Co2PdAu5Ni6 (C2, no. 5); PBEsol; volume per atom: 13 Å3/atom
Ba3RuN3(0001) surface (P6_3/m, no. 176), 10.9 Å thick layer; r2SCAN; nearest-neighbor distance averaged over all atoms: 2.219 Å; vertical distance between the film's topmost and bottommost nuclei: 8.202 Å; shortest interatomic distance d_min: 1.802 Å